Within ωB97M-V//r2SCAN+rVV10, the etch step (*Ge)2(*GeCl)SiCl + Cl2(g) → (*Ge)2SiCl2 + *GeCl2 (Cl2 breaking the Si-Ge dimer bond; Ge in place of three of the site's Si neighbours) on Si(100)-(2×1), with one Cl on each dimer atom (1.18 nm² cell) (remark: not checked against measurements) is found to have an adsorption energy before reaction (negative if bound) of -0.17 eV, an energy change from the separated reactants to the product of -1.52 eV and an energy change of reaction from isolated reactants to product, best site found of -1.45 eV.

Within r2SCAN+rVV10, the reaction O-WF5* + NH3 → O-WF4(NH2)* + HF (co-reactant's ligand exchange; following O-H* + WF6 → O-WF5* + HF; the grafted W is bonded to one O of the surface) on α-cristobalite SiO2(101) with 4.9 single silanols per nm² (1.63 nm² cell) (remark: not checked against measurements) is found to have an adsorption energy before reaction (negative if bound) of -0.84 eV and an E_rxn at the most stable site found (separated products vs. separated reactants) of 0.34 eV.